DFT results

compound & symmetry & functional & result & experimental value \\
\hline
BaCuH & P4/nmm & r2SCAN+rVV10 & density 5.28 g/cm³; cohesive energy 2.97 eV/atom; states at Fermi level 0.395 per eV per atom & - \\
BrCl$_{3}$Cs$_{2}$Ge & Cm & r2SCAN+rVV10 & density 3.55 g/cm³; energy above competing phases 9 meV/atom; cohesive energy 3.30 eV/atom & - \\
AlB$_{4}$Ti & Immm & DFT (r2SCAN) & density 3.85 g/cm³; energy above competing phases 57 meV/atom; cohesive energy 6.03 eV/atom; states at Fermi level 0.20 per eV per atom & - \\
yttrium fluoride (YF$_{3}$) & P$\bar{3}$m1 & DFT (r2SCAN) & density 4.15 g/cm³; energy above competing phases 67 meV/atom; cohesive energy 6.11 eV/atom & YF3 (Pnma): density 5.069 g/cm³, cohesive energy 6.14 eV per atom (heats of formation) \\
Al$_{4}$Li$_{5}$Ru$_{2}$ & R$\bar{3}$m & DFT (r2SCAN) & density 3.61 g/cm³; energy above competing phases 82 meV/atom; cohesive energy 3.51 eV/atom; states at Fermi level 0.43 per eV per atom & - \\
Cl$_{5}$RbSn$_{2}$ & I4/mcm & r2SCAN+rVV10 & density 3.70 g/cm³; energy above competing phases -16 meV/atom; cohesive energy 3.32 eV/atom & - \\
C$_{2}$Ca$_{3}$Na$_{13}$P$_{2}$ & P4/mmm & DFT (r2SCAN) & density 1.28 g/cm³; energy above competing phases 122 meV/atom; cohesive energy 2.32 eV/atom; states at Fermi level 0.42 per eV per atom & - \\
B$_{2}$BeCe$_{3}$Li$_{3}$ & P$\bar{6}$2m & DFT (r2SCAN) & density 5.02 g/cm³; energy above competing phases 344 meV/atom; cohesive energy 3.51 eV/atom; states at Fermi level 0.89 per eV per atom & - \\
LiInSe2 & R-3m & r2SCAN+rVV10 & density 5.45 g/cm³; energy above competing phases 36 meV/atom; cohesive energy 3.41 eV/atom & LiInSe2 (orthorhombic, Pna21): density 4.47 g/cm³ \\
AlNbV2O9 & C2/m & DFT (r2SCAN) & density 3.95 g/cm³; cohesive energy 6.16 eV/atom & - \\
F$_{2}$NaNbO$_{2}$ & P2$_{1}$/c & DFT (r2SCAN) & density 3.88 g/cm³; energy above competing phases -28 meV/atom; cohesive energy 5.58 eV/atom & - \\
CNbTi$_{2}$Zn & P4/mmm & DFT (PBE) & density 5.95 g/cm³; energy above competing phases 72 meV/atom; cohesive energy 5.70 eV/atom; states at Fermi level 0.84 per eV per atom & - \\
Ba$_{4}$Bi$_{3}$KO & I4/mcm & r2SCAN+rVV10 & density 6.06 g/cm³; energy above competing phases -35 meV/atom; cohesive energy 3.75 eV/atom & - \\
Al$_{4}$Pt$_{3}$Rb & P4/mmm & DFT (r2SCAN) & density 7.63 g/cm³; energy above competing phases 216 meV/atom; cohesive energy 4.76 eV/atom; states at Fermi level 0.39 per eV per atom & - \\
PtO2 & Pnma & DFT (r2SCAN) & density 11.17 g/cm³; energy above competing phases 39 meV/atom; cohesive energy 4.37 eV/atom & PtO2 (P-3m1): density 10.2 g/cm³ \\
BaCo2GeAs & I4mm & DFT (r2SCAN) & density 6.71 g/cm³; cohesive energy 4.13 eV/atom; states at Fermi level 0.501 per eV per atom & - \\
H3AsO3 & R-3 & r2SCAN+rVV10 & density 2.93 g/cm³; energy above competing phases 40 meV/atom; cohesive energy 3.77 eV/atom & - \\
CuGe$_{2}$LaMn & P4/nmm & DFT (r2SCAN) & density 7.06 g/cm³; energy above competing phases 7 meV/atom; cohesive energy 4.38 eV/atom; states at Fermi level 0.42 per eV per atom & - \\
BaNRh & P4/mmm & PBE+D3 & density 6.71 g/cm³; states at Fermi level 0.33 per eV per atom & - \\
niobium monoboride (NbB) & Fm$\bar{3}$m & DFT (r2SCAN) & density 7.03 g/cm³; energy above competing phases 171 meV/atom; cohesive energy 6.97 eV/atom; states at Fermi level 0.19 per eV per atom & NbB (Bf, orthorhombic, Cmcm): density 7.6 g/cm³ \\
monoclinic technetium dioxide & - & DFT (r2SCAN) & density 6.67 g/cm³; energy above competing phases -233 meV/atom; cohesive energy 5.65 eV/atom & density 6.9 g/cm³ \\
BaF$_{6}$Te & Fdd2 & DFT (r2SCAN) & density 4.88 g/cm³; energy above competing phases -1 meV/atom; cohesive energy 4.22 eV/atom & - \\
ZrTe5 & Cmcm & r2SCAN+D4 & density 5.87 g/cm³; energy above competing phases -25 meV/atom; states at Fermi level 0.02 per eV per atom & density 6.079 g/cm³ (298 K, pycnometry) \\
BaH2SiP4O14 & P-1 & DFT (r2SCAN) & density 3.32 g/cm³; energy above competing phases -11 meV/atom; cohesive energy 5.36 eV/atom & - \\
Sc3PtCd5 & P-6 & DFT (PBEsol) & density 8.17 g/cm³; states at Fermi level 0.55 per eV per atom & - \\
In$_{2}$NbS$_{2}$ & R3m & optB88-vdW & density 5.65 g/cm³; states at Fermi level 0.29 per eV per atom & - \\
AsInNi$_{3}$ & P$\bar{6}$m2 & DFT (r2SCAN) & density 8.64 g/cm³; states at Fermi level 0.59 per eV per atom & - \\
Cd$_{3}$Sc & P6$_{3}$/mmc & DFT (r2SCAN) & density 7.52 g/cm³; energy above competing phases -26 meV/atom; cohesive energy 2.05 eV/atom; states at Fermi level 0.55 per eV per atom & - \\
Li$_{6}$PtSi$_{2}$ & P3m1 & DFT (PBEsol) & density 4.05 g/cm³; states at Fermi level 0.37 per eV per atom & - \\
Y2GeI2 & R-3m & vdW-DF3-opt2 & density 5.24 g/cm³; energy above competing phases -47 meV/atom & - \\
Ba$_{2}$GeO$_{6}$Sn & Fm$\bar{3}$m & DFT (r2SCAN) & density 7.20 g/cm³; energy above competing phases 84 meV/atom; cohesive energy 5.22 eV/atom & - \\
AlTa$_{8}$ & I4/mmm & DFT (PBE) & density 15.06 g/cm³; energy above competing phases 45 meV/atom; cohesive energy 7.65 eV/atom; states at Fermi level 1.11 per eV per atom & - \\